Crystal, Symmetry, System, Functional, Remark, Result
rhombohedral Mg4NiRh3, #166, -, PET-OMat-S (machine-learned potential), -, bulk elastic modulus 108 GPa
monoclinic MgSe2, #12, -, r²SCAN, doubtful: it relaxed to a cell whose proportions differ from the given one's by over 8%, calculated lowest direct band-gap energy E_dir 0.326 eV
cubic Co2GaTi, #225, (001) plane strained biaxially by +3%, r²SCAN, without LO-TO splitting, top zone-centre optical mode 284 cm-1
BaMgPH, P63mc, -1% biaxial strain in the (0001) plane, GGA-PBEsol, -, elastic strain energy 1.541 meV per atom; average in-plane stress (tensile positive) -1.059 GPa